DFT results

the step with initial state cyclo[C(CH3)(NCH3)N(CH3)Si]* and final state SiC(CH3)(NCH3)2* on Ru (10-11) was studied in harmonic transition-state theory on RPBE//rev-vdW-DF2 (remark: only an estimate, as no saddle converged; further bonds break past the saddle), where its common logarithm of the rate constant of the back reaction in s⁻¹ at 300 °C equals 5.7.

the reaction Cu(CH3N(CH3)CH2C(CH3)O)(dmap)* → Cu(dmap)* + CH3N(CH3)CH2C(CH3)O* on Al-terminated θ-CuAl2(001) (dmap: 1-dimethylamino-2-propoxide) was studied in harmonic transition-state theory on rev-vdW-DF2 (remark: this method missed its lab check on barriers; an earlier saddle may be higher), where its log10 of the reverse rate coefficient in s⁻¹ per surface site at 300 °C, for unit coverages of the reacting species equals 0.6.

Within harmonic transition-state theory on optB88-vdW//rev-vdW-DF2, the reaction Mo(CH3C(CH2)(CH3)N)((CH3)3CN)Cl2* → Mo((CH3)3CN)Cl2* + CH3C(CH2)(CH3)N* on Mo(110) (remark: the same calculation in rev-vdW-DF2 missed its lab check on barriers; a bond is so stretched that an adsorbate may be little more than its pieces; the barrier may be far too high, as the path may not begin at the reactant's lowest pose; further bonds break past the saddle) is found to have a log10 of the reverse rate coefficient in s⁻¹ per surface site at 300 °C, for unit coverages of the reacting species of 6.6.

the reaction SiH3Cl* → SiH2Cl* + H* on Si-terminated C54-TiSi2(111) precovered with 10.3 Cl per nm² (1.36 nm² cell) was studied in harmonic transition-state theory on rev-vdW-DF2 (remark: this method missed its lab check on clean surfaces' barriers; the surface itself rearranges; the layer rearranges into a lower form than its reference; an adsorbed state may be short-lived; the layer has a lower arrangement that the search missed; counts from the reactant's rearranged layer; the top may be too high, as its layer is in a higher form than the reactant's; may include a further rebuilding of the surface), where its log10 of the reverse rate coefficient in s⁻¹ per surface site at 300 °C, for unit coverages of the reacting species equals -0.5.

Within harmonic transition-state theory on optB88-vdW//rev-vdW-DF2, the reaction Rh(cod)(Cp)* + O* → Rh(cyclo[CH2CH2CHCHCH2CHCHCH])(Cp)* + OH* on Rh(111) (cod: 1,5-cyclooctadiene) (remark: the same calculation in rev-vdW-DF2 missed its lab check on barriers; a bond is so stretched that an adsorbate may be little more than its pieces; DFT didn't follow the whole path) is found to have a log10 of the reverse rate coefficient in s⁻¹ per surface site at 300 °C, for unit coverages of the reacting species of -8.9.

Within harmonic transition-state theory on optB88-vdW//rev-vdW-DF2, the reaction SiH3Cl* → SiH3* + Cl* on Si-terminated NiSi2(111) precovered with 3.3 (EtCp) per nm² (surface cell area 1.54 nm²) (remark: the same calculation in rev-vdW-DF2 missed its lab check on clean surfaces' barriers; the layer rearranges into a lower form than its reference; the layer has a lower arrangement that the search missed; the barrier may be too high, as the path starts above the reactants' lowest state; the surface itself rearranges; the search may have missed a lower arrangement of the layer) is found to have a log10 of the reverse rate coefficient in s⁻¹ per surface site at 300 °C, for unit coverages of the reacting species of 0.0.

Within harmonic transition-state theory on r2SCAN+rVV10//rev-vdW-DF2, the reaction of adsorbed Ti(CH3)2 with adsorbed H to form adsorbed Ti(CH3) and CH4 on the Si-terminated (210) surface of TiSi (lattice constants b < c < a) (remark: the same calculation in rev-vdW-DF2 missed its lab check on barriers; the saddle is only one stage's, and another may be higher; DFT didn't follow the whole path) is found to have a log10 of the reverse rate coefficient in s⁻¹ per surface site at 300 °C, for unit coverages of the reacting species of 9.1.

Within harmonic transition-state theory on optB88-vdW//rev-vdW-DF2, the reaction CH* → C* + H* on Co/Si-terminated CoSi(100) (remark: the same calculation in rev-vdW-DF2 missed its lab check on barriers; the surface itself rearranges) is found to have a log10 of the reverse rate coefficient in s⁻¹ per surface site at 300 °C, for unit coverages of the reacting species of 6.7.

the reaction cyclo[CH2CH2CH2CH2CH2]* → cyclo[CH2CH2CH2CH2CH]* + H* on Si-terminated tetragonal MoSi2(112) was studied in harmonic transition-state theory on RPBE//rev-vdW-DF2, where its log10 of the reverse rate coefficient in s⁻¹ per surface site at 300 °C, for unit coverages of the reacting species equals -4.9 and its log10 γ at 300 °C, γ = reaction probability per gas-surface collision equals -17.7.

Within harmonic transition-state theory on r2SCAN+rVV10//rev-vdW-DF2, the reaction of adsorbed H2O with adsorbed I to give adsorbed HI and adsorbed OH on Al-terminated γ-TiAl(110) (remark: the same calculation in rev-vdW-DF2 missed its lab check on barriers; the slab's lower magnetic state isn't used) is found to have a log10 of the reverse rate coefficient in s⁻¹ per surface site at 300 °C, for unit coverages of the reacting species of 10.9.

the reaction MoCp(NH)* + H* → Mo(NH)* + CpH* on Mo/N-terminated β-Mo2N(001) was studied in harmonic transition-state theory on r2SCAN+rVV10//rev-vdW-DF2 (remark: the same calculation in rev-vdW-DF2 missed its lab check on barriers; the program warned about an electronic state; the saddle is only one stage's, and another may be higher; the barrier may be too low, as DFT didn't follow the whole path; DFT didn't follow the whole path; the saddle is mainly another motion than the bond's breaking), where its log10 of the reverse rate coefficient in s⁻¹ per surface site at 300 °C, for unit coverages of the reacting species equals 2.3.

Within harmonic transition-state theory on optB88-vdW//rev-vdW-DF2, the reaction cyclo[C(CCH2)CCHCHCH]* → cyclo[C(C)CCHCHCH]* + CH2* on Ni/Si-terminated NiSi(111) (remark: the same calculation in rev-vdW-DF2 missed its lab check on barriers; the surface itself rearranges; the barrier may be too low, as DFT didn't follow the whole path) is found to have a log10 of the reverse rate coefficient in s⁻¹ per surface site at 300 °C, for unit coverages of the reacting species of 1.9.